Crystal	Symmetry	Case	Theory	Result
(As2H4)(H2S)6(As4S4)4	P1, no. 1	-	hybrid DFT (HSE06)	calculated band gap 2.57 eV
Nb4In2C3	P-3m1	(0001) surface	r2SCAN+rVV10	surface energy σ 1.10 J/m²
tellurium disulfide	R-3m, no. 166	-	HSE06+D3	E_f 0.14 eV per atom
Ga4SnGeS2(101) slab	I-4, no. 82	-	DFT (r2SCAN)	surface energy σ 0.63 J/m²